DFT results

When (benzene)(1,3-cyclohexadiene)ruthenium adsorbed on a full inhibitor layer of acetic acid (bound by AcOH → C2H3O2* + ½ H2; 5.6 per nm²) on bare (100) face of TiN (in-plane cell area 1.78 nm²) is calculated with r²SCAN+rVV10, the shortest distance from the molecule's H to an inhibitor's O is 2.36 Å, the Ru height of the precursor above the pristine layer's top heavy atom is 2.7 Å and the Bader charge of the adsorbate is 0.02 e.

We ran r²SCAN+rVV10 with HSE06 band edges on substitutional lead on the tungsten site (Pb_W) in 2H-WSe2 (optimal growth conditions for doping, Pb at -1.33 eV and W at -1.83 eV on a chemical-potential scale where the pure elements are 0) (remark: not checked against measurements) and found that its formation energy at the VBM for charge state +1 is 4.64 eV, its formation energy at the VBM for charge state 0 is 4.72 eV, its formation energy at the VBM for charge state -1 is 5.33 eV, its formation energy at the VBM for charge state -2 is 6.39 eV, its formation energy at the VBM for charge state -3 is 8.23 eV and its defect formation energy at mid-gap is 4.58 eV.